Calculated properties

1. Ba3TiO5 (I4/mcm): PBE volume 18 Å³ per atom
2. Cs2FI (11-20) surface (R-3m), 9.6 Å film: SevenNet-0 (machine-learned potential) surface energy 0.0 J/m²
3. Bi2SbAsSe3Te3 (Pm): PET-OMat-S+D3(BJ) (machine-learned potential) bulk modulus 39 GPa
4. CaGeSi (R3m), (11-20) surface, 11.8 Å film: optB86b-vdW (remark: doubtful: it includes the strain energy of another functional's geometry) surface energy 1.1 J/m²
5. Cd3SSe2 (110) surface (Cmc21), 4.2 Å film: PBE ionization energy 6.0 eV
6. TiMoNH (R3m), (11-20) surface, 8.9 Å film: PBE calculated band gap 0.0 eV
7. AlInS3 (R3c): PBEsol static dielectric constant 18
8. monoclinic CsHSO4: SevenNet-0 (machine-learned potential) formation energy -1.6 eV per atom; vs experiment: formation enthalpy -274 kcal/mol (298 K)
9. GaBAl2As2Sb2 (010) surface (Cm), 10.0 Å film: PBE0@PBE calculated smallest direct gap 2.072 eV
10. CoAg (P-6m2): r2SCAN density of states within about 0.2 eV of the Fermi level 0.472 states/eV per atom, mean Fermi velocity 5.732 10⁵ m/s, spin polarisation near the Fermi level -47.29 %, largest spin moment on one atom 1.980 μB
11. ordered W0.5Mo0.5Se2, ultrathin sheet: r²SCAN+rVV10 calculated band gap 1.6 eV
12. Al3P2As (C222), Cd dopant on an Al site (next to 1 As and 3 P), 1 in 12: PBEsol lattice constant a 5.533 Å, lattice constant b 16.88 Å, lattice constant c 5.541 Å, mean distance from the doped site to its 4 nearest neighbours 2.543 Å, change in volume per atom 1.445 %
13. Ag3Sb (100) surface (Pmmn), 7.2 Å film: PBE (remark: doubtful: it includes the strain energy of another functional's geometry) surface energy 0.4 J/m²
14. Cd3ZnHgSeTe4 (C222): PBE (remark: doubtful: it relaxed to a cell whose proportions differ from the given one's by over 8%) formation energy -0.4 eV per atom
15. Al2GaP2As (11-20) surface (P3m1), 7.8 Å film: HSE06@PBE calculated band gap 1.9 eV
16. TaAs2 (100) surface (C2/m), 8.1 Å film: r2SCAN calculated band gap 0.0 eV
17. MnAlGe, (100) film, about 8 Å thick, with Cr for the outermost Mn: r2SCAN work function 4.6 eV
18. wurtzite CdS (11-20) surface, 10.3 Å film: PBE+D3 electron affinity 4.2 eV; vs experiment: CdS (P63mc): electron affinity 4.5 eV
19. Cd2MgZnCl8, ultrathin sheet: LDA calculated band gap 3.9 eV
20. chalcopyrite CdSiAs2 (110) surface, 4.2 Å film: LDA surface energy 0.6 J/m²
21. ordered In0.4Al0.6P (100) surface (Imm2), 4.0 Å film: HSE06 calculated band gap 2.7 eV
22. HfTe2 (P-3m1), neutral Te vacancy, 27-atom cell, Hf-rich: r2SCAN (remark: doubtful: it includes the strain energy of another functional's geometry) formation energy 1.5 eV
23. GaBP2 (11-20) surface (P3m1), 8.8 Å film: HSE06@PBE calculated smallest direct gap 1.742 eV
24. Ga3PAs2 (10-10) surface (P63mc), 3.4 Å film: PBE+D3 ionization energy 5.2 eV